## Mo-substituted In2O3 (Ia-3, 3.12% of In atoms replaced, dopant density 9.5×10²⁰ cm⁻³), periodic supercell, dopant charge state q = 0, site next to 6 O, undoped r2SCAN cell parameters, site point group -3, SOC not included
HSE06 on r2SCAN geometries results
remark: not checked against measurements; another form is close in energy, and other methods may prefer it
change in VBM energy due to doping, with the host atom cores as reference: -0.022 eV
band-unfolding weight of the VBM state: 92 %
proportion of the VBM wavefunction residing on Mo: 0.2 %
energy of the minority-spin valence band edge relative to the majority-spin edge: 0.016 eV
shift of the conduction band minimum on doping, referenced to the host atomic cores: 0.114 eV
Bloch character retained by the conduction band edge: 84 %

## AlN (P63mc) at a doping level of 1.3×10²¹ cm⁻³ (2.78% substitution of N by S), dopants neutral and periodically arranged, cell fixed at undoped r2SCAN, Wyckoff site symmetry m, no SOC
TASK on r2SCAN geometries results
remark: not checked against measurements
change in VBM energy due to doping, with the host atom cores as reference: -0.037 eV
band-unfolding weight of the VBM state: 97 %
proportion of the VBM wavefunction residing on S: 2.8 %
energy of the minority-spin valence band edge relative to the majority-spin edge: 0.015 eV
shift of the conduction band minimum on doping, referenced to the host atomic cores: 0.011 eV
Bloch character retained by the conduction band edge: 77 %

## ZnTe (space group F-43m) doped with 5.6×10²⁰ cm⁻³ In occupying 3.12% of the Zn sublattice, without spin-orbit coupling, r2SCAN+rVV10 cell size and shape kept as before doping, periodically spaced neutral dopants
LAK on r2SCAN geometries results
remark: not checked against measurements
change in VBM energy due to doping, with the host atom cores as reference: 0.004 eV
band-unfolding weight of the VBM state: 99 %
proportion of the VBM wavefunction residing on In: 0.4 %
energy of the minority-spin valence band edge relative to the majority-spin edge: 0.011 eV

## Hf_Zn-doped MgZnO2 (Pmc21) at 12.5% site fraction, 2.6×10²¹ Hf/cm³, atomically ordered alloy, neutral dopants on a regular lattice, r2SCAN cell of the dopant-free crystal, SOC off
HSE06 on r2SCAN geometries results
remark: not checked against measurements; the host is distorted throughout the cell
change in VBM energy due to doping, with the host atom cores as reference: -0.204 eV
band-unfolding weight of the VBM state: 64 %
proportion of the VBM wavefunction residing on Hf: 0.5 %

## ZnSe (space group F-43m) doped with 6.9×10²⁰ cm⁻³ P occupying 3.12% of the Se sublattice, periodic neutral impurities, r2SCAN lattice of the undoped host, spin-orbit coupling neglected
TASK on r2SCAN geometries results
remark: not checked against measurements
change in VBM energy due to doping, with the host atom cores as reference: 0.134 eV
band-unfolding weight of the VBM state: 89 %
proportion of the VBM wavefunction residing on P: 9.1 %
shift of the conduction band minimum on doping, referenced to the host atomic cores: 0.077 eV
Bloch character retained by the conduction band edge: 99 %
P-projected weight of the conduction-band edge: 1.4 %

## InSb (space group F-43m) doped with 4.5×10²⁰ cm⁻³ C occupying 3.12% of the Sb sublattice, without spin-orbit coupling, r2SCAN+rVV10 cell size and shape kept as before doping, periodically spaced neutral dopants
LAK on r2SCAN geometries results
remark: not checked against measurements
change in VBM energy due to doping, with the host atom cores as reference: 0.016 eV
band-unfolding weight of the VBM state: 96 %
proportion of the VBM wavefunction residing on C: 1.2 %
shift of the conduction band minimum on doping, referenced to the host atomic cores: -0.230 eV
Bloch character retained by the conduction band edge: 83 %
C-projected weight of the conduction-band edge: 2.9 %

## c-Si (Fd-3m) containing 1.5×10²¹ Ti atoms per cm³ on lattice sites (3.12 at.%), periodic neutral impurities, r2SCAN lattice of the undoped host, spin-orbit coupling neglected
r2SCAN meta-GGA results
remark: not checked against measurements
change in VBM energy due to doping, with the host atom cores as reference: -0.202 eV
band-unfolding weight of the VBM state: 81 %
proportion of the VBM wavefunction residing on Ti: 24 %
shift of the conduction band minimum on doping, referenced to the host atomic cores: -0.196 eV
Bloch character retained by the conduction band edge: 52 %
Ti-projected weight of the conduction-band edge: 56 %

## InAs (space group F-43m) doped with 5.6×10²⁰ cm⁻³ Hf occupying 3.12% of the In sublattice, without spin-orbit coupling, r2SCAN+rVV10 cell size and shape kept as before doping, periodically spaced neutral dopants
LAK on r2SCAN geometries results
remark: not checked against measurements; dopant states pin the Fermi level, so the carrier count is an estimate
change in VBM energy due to doping, with the host atom cores as reference: -0.111 eV
band-unfolding weight of the VBM state: 92 %
proportion of the VBM wavefunction residing on Hf: 2.5 %
energy of the minority-spin valence band edge relative to the majority-spin edge: 0.005 eV
shift of the conduction band minimum on doping, referenced to the host atomic cores: 0.057 eV
Bloch character retained by the conduction band edge: 97 %

## InSb (F-43m) with Zn on 1.56% of the In sites (2.3×10²⁰ cm⁻³), periodic array of neutral dopants, at the undoped r2SCAN+rVV10 lattice, no spin-orbit coupling
LAK on r2SCAN geometries results
remark: not checked against measurements
change in VBM energy due to doping, with the host atom cores as reference: 0.028 eV
band-unfolding weight of the VBM state: 99 %
proportion of the VBM wavefunction residing on Zn: 0.5 %
shift of the conduction band minimum on doping, referenced to the host atomic cores: 0.021 eV
Bloch character retained by the conduction band edge: 100 %
Zn-projected weight of the conduction-band edge: 0.5 %

## Ge-substituted cubic SrTiO3 (Pm-3m) ([Ge] = 6.2×10²⁰ cm⁻³, 3.7% of Ti sites), periodic neutral impurities, r2SCAN lattice of the undoped host, spin-orbit coupling neglected
r2SCAN meta-GGA results
remark: not checked against measurements
change in VBM energy due to doping, with the host atom cores as reference: 0.008 eV
band-unfolding weight of the VBM state: 100 %
proportion of the VBM wavefunction residing on Ge: 0.0 %
shift of the conduction band minimum on doping, referenced to the host atomic cores: 0.023 eV
Bloch character retained by the conduction band edge: 88 %
Ge-projected weight of the conduction-band edge: 0.0 %

## InP (F-43m) with N on 3.12% of the P sites (6.1×10²⁰ cm⁻³), periodic array of neutral dopants, at the undoped r2SCAN+rVV10 lattice, no spin-orbit coupling
HSE06 on r2SCAN geometries results
remark: not checked against measurements
change in VBM energy due to doping, with the host atom cores as reference: -0.026 eV
band-unfolding weight of the VBM state: 97 %
proportion of the VBM wavefunction residing on N: 1.4 %
shift of the conduction band minimum on doping, referenced to the host atomic cores: -0.380 eV
Bloch character retained by the conduction band edge: 75 %
N-projected weight of the conduction-band edge: 4.3 %

## hexagonal 2H-MoS2 (P63/mmc) with Mo sites 3.12% occupied by Re (5.8×10²⁰ dopants/cm³), neutral dopants periodically arranged in the layered bulk, cell fixed to the undoped r2SCAN+rVV10 one, spin-orbit interaction omitted
TASK on r2SCAN+rVV10 geometries results
remark: not checked against measurements
change in VBM energy due to doping, with the host atom cores as reference: -0.028 eV
band-unfolding weight of the VBM state: 99 %
proportion of the VBM wavefunction residing on Re: 1.7 %
shift of the conduction band minimum on doping, referenced to the host atomic cores: -0.036 eV
Bloch character retained by the conduction band edge: 96 %
Re-projected weight of the conduction-band edge: 7.4 %

## R3m InGaZnO4 with S substituted for 1.56% of the O atoms (7.7×10²⁰ cm⁻³), Ga and Zn separated into different layers, periodic neutral dopants, 1Ga+3Zn neighbor site, undoped r2SCAN lattice parameters, site sym. 3m, w/o SOC
TASK on r2SCAN geometries results
remark: not checked against measurements; another form is close in energy, and other methods may prefer it
change in VBM energy due to doping, with the host atom cores as reference: 0.187 eV
band-unfolding weight of the VBM state: 55 %
proportion of the VBM wavefunction residing on S: 19 %
shift of the conduction band minimum on doping, referenced to the host atomic cores: 0.046 eV
Bloch character retained by the conduction band edge: 99 %
S-projected weight of the conduction-band edge: 0.7 %

## hexagonal 2H-MoS2 (P63/mmc) with S sites 1% occupied by O (3.7×10²⁰ dopants/cm³), neutral dopants periodically arranged in the layered bulk, cell fixed to the undoped r2SCAN+rVV10 one, spin-orbit interaction omitted
TASK on r2SCAN+rVV10 geometries results
remark: not checked against measurements
change in VBM energy due to doping, with the host atom cores as reference: 0.012 eV
band-unfolding weight of the VBM state: 99 %
proportion of the VBM wavefunction residing on O: 0.5 %
shift of the conduction band minimum on doping, referenced to the host atomic cores: 0.013 eV
Bloch character retained by the conduction band edge: 98 %
O-projected weight of the conduction-band edge: 0.2 %

## Ce-substituted cubic SrTiO3 (Pm-3m) ([Ce] = 6.2×10²⁰ cm⁻³, 3.7% of Ti sites), periodic neutral impurities, r2SCAN lattice of the undoped host, spin-orbit coupling neglected
TASK on r2SCAN geometries results
remark: not checked against measurements; forms that distort the whole host were lower
change in VBM energy due to doping, with the host atom cores as reference: -0.021 eV
band-unfolding weight of the VBM state: 99 %
proportion of the VBM wavefunction residing on Ce: 0.0 %
shift of the conduction band minimum on doping, referenced to the host atomic cores: 0.033 eV
Bloch character retained by the conduction band edge: 81 %
Ce-projected weight of the conduction-band edge: 0.1 %

## W-site-doped 2H-WSe2 (P63/mmc) with an atomic ratio V/(W + V) of 4.17% (6.7×10²⁰ cm⁻³), neutral dopants periodically arranged in the layered bulk, cell fixed to the undoped r2SCAN+rVV10 one, spin-orbit interaction omitted
r2SCAN on r2SCAN+rVV10 geometries results
remark: not checked against measurements
change in VBM energy due to doping, with the host atom cores as reference: 0.083 eV
band-unfolding weight of the VBM state: 96 %
proportion of the VBM wavefunction residing on V: 8.3 %
shift of the conduction band minimum on doping, referenced to the host atomic cores: 0.033 eV
Bloch character retained by the conduction band edge: 99 %
V-projected weight of the conduction-band edge: 2.9 %